DFT results

Calculations on NaNiIO6 (space group P312) with DFT (r2SCAN) yield a strongest Raman line of 603 cm-1, a strongest Raman line percent of area of 39, a strongest Raman line efficiency of 1900 ×10⁻⁹ per cm per sr, a total Raman efficiency of 4700 ×10⁻⁹ per cm per sr and a mean electronic permittivity of 4.84.